First-principles data

r2SCAN+rVV10 gives the etch step (*Ge)3GeF + HF(g) + NH3(g) → (*Ge)2GeF2 + *GeH + NH3(g) (HF breaking the Ge-Ge back bond, with NH3 as the proton's relay) on slab of Ge(111) whose top-layer atoms are each capped with one H (cell area 1.25 nm²) a length of the new germanium–fluorine bond in the reaction product of 1.76 Å and a length of the new germanium–hydrogen bond in the reaction product of 1.54 Å.